Calculated properties

* indium telluride In7Te (Fm-3m), neutral indium self-interstitial, Te-rich case, periodic cell with 32 atoms: PET-MAD-S 1.6 (machine-learned potential) defect formation energy 0.83 eV
* aluminum hafnium zirconium carbide Al4HfZr2C6 (R-3m), neutral carbon vacancy defect (next to 3 Al and 3 Zr), vs. pure elements, 52 atoms/cell: r2SCAN defect formation energy 1.19 eV
* Ge6SSe4Te (P1), neutral Se-on-Ge antisite (site 6 of 6), 24-atom cell, from the pure elements: HSE06 (remark: doubtful: it includes the strain energy of another functional's geometry) defect formation energy 1.61 eV
* copper antimonide Cu11Sb3 (Pm), neutral antimony vacancy defect (site 2 of 3), Cu-rich case, periodic cell with 28 atoms: MACE-MPA-0 (machine-learned potential) defect formation energy 1.40 eV
* Sn3Ca4GeN8 (R-3m), neutral calcium vacancy defect (site 1 of 2), vs. pure elements, 32 atoms/cell: HSE06 (remark: doubtful: it includes the strain energy of another functional's geometry) defect formation energy 6.00 eV
* WMoSSe2Te (P3m1), neutral Se-on-Te antisite (site 1 of 2), 48-atom cell, from the pure elements: MS0 (remark: doubtful: it includes the strain energy of another functional's geometry) defect formation energy -0.84 eV
* Ti3TaC (C2/m), neutral Ta vacancy, 30-atom cell, from the pure elements: r2SCAN defect formation energy 2.57 eV
* SrMg6Au4 intermetallic (P-6m2), neutral oxygen interstitial, vs. pure elements, 33 atoms/cell: HSE06 (remark: doubtful: it includes the strain energy of another functional's geometry) defect formation energy -3.02 eV
* MoO2Cl2 (Cc), neutral Cl vacancy (site 2 of 2), 30-atom cell, from the pure elements: rVV10 defect formation energy 1.86 eV
* Hf3FeCo2 intermetallic (P-3m1), neutral hafnium antisite on the iron site, vs. pure elements, 36 atoms/cell: r²SCAN+rVV10 (remark: doubtful: it includes the strain energy of another functional's geometry) defect formation energy 2.51 eV
* Hg2Cd4S3Te3 (P1), neutral tellurium antisite on the cadmium site (site 2 of 4), vs. pure elements, 24 atoms/cell: PET-OMat-S (machine-learned potential) defect formation energy 2.22 eV
* Pb7SeTe6 (I4/mmm), neutral lead antisite on the tellurium site (site 2 of 3), vs. pure elements, 28 atoms/cell: r²SCAN+rVV10 (remark: doubtful) defect formation energy 1.84 eV